First-principles data

Rh$_3$Ca$_5$ (space group #193) by DFT (r2SCAN) → spectral width of the hyperbolic regime 0.00 eV, average interband ε₂ between 800 and 2500 nm 30
AuNiNb (space group #12) by DFT (r2SCAN) → g(E$_F$) 0.56 per eV per atom